Si on C's site (charge +4; 2.4 Å into the 4H-SiC from the interface; nearest its centre are Si at 0.0 Å, C at 1.9 Å and C at 1.9 Å) in a stack of SiO2/4H-SiC(11-20) was studied in PBEsol on HSE06 geometries (remark: atoms' shifts narrowly missed their lab check; one small model of the interface; includes a wider rearrangement of the stack; atoms move off their sites), where its initial-state Si 2p binding-energy shift caused by the defect (one atom 3.1 Å from the defect's centre, the 6th highest in value of 7 sorts there) equals 1.25 eV, its initial-state Si 2p binding-energy shift caused by the defect (one atom 3.1 Å from the defect's centre, the 5th highest in value of 7 sorts there) equals 1.41 eV, its initial-state Si 2p binding-energy shift caused by the defect (one atom 3.1 Å from the defect's centre, the 4th highest in value of 7 sorts there) equals 1.65 eV, its ground-state (initial-state) Si 2p binding-energy shift due to the defect, averaged over 2 atoms 3.1 Å from the defect's centre, 3rd highest in value of the 7 sorts at that distance equals 1.86 eV, its initial-state Si 2p BE shift due to the defect for the atom with the 2nd highest of 7 distinct values 3.1 Å from its center equals 1.91 eV and its defect-induced ΔEB(Si 2p) (initial state, one atom 3.1 Å from the defect center, highest of 7 distinct values there) equals 2.31 eV. A Si dangling bond (backed by three Si, a centre of the Pb family) with added OH (charge 0; 0.7 Å into the Si from the interface; nearest its centre are O at 0.5 Å, H at 1.0 Å and Si at 1.3 Å) in a stack of Si4O5N2-covered Si(001) was studied in PBEsol on HSE06 geometries (remark: atoms' shifts narrowly missed their lab check; one small model of the interface), where its initial-state Si 2p XPS shift produced by the defect at a single atomic site 1.3 Å from its center equals 0.52 eV, its initial-state Si 2p XPS shift produced by the defect at a single atomic site 2.5 Å from its center equals 0.04 eV, its initial-state N 1s XPS shift produced by the defect at a single atomic site 2.6 Å from its center equals 0.28 eV, its initial-state Si 2p XPS shift produced by the defect at a single atomic site 2.8 Å from its center equals -0.11 eV, its initial-state O 1s XPS shift produced by the defect at a single atomic site 2.9 Å from its center equals 0.05 eV and its initial-state Si 2p XPS shift produced by the defect at a single atomic site 3.0 Å from its center equals -0.04 eV.